Computed values

Crystal & Space group & Functional & Remark & Result \\
\hline
Zn3CoTe5 & P21/c & r²SCAN+rVV10 & - & crystallographic density D$_x$ 6.16 g/cm3; energy relative to competing phases 68 meV atom⁻¹; cohesive energy of the solid 2.86 eV/atom; total DOS at the Fermi energy 0.17 per eV per atom \\
tetragonal MgAu$_3$Al$_5$ & No. 129 & ab initio molecular dynamics (r²SCAN, at a learned potential's melting point) & with its light atoms made heavier & average atomic diffusion coefficient in the melt at the calculated melting point (AIMD) 2.2 10⁻⁵ cm²/s \\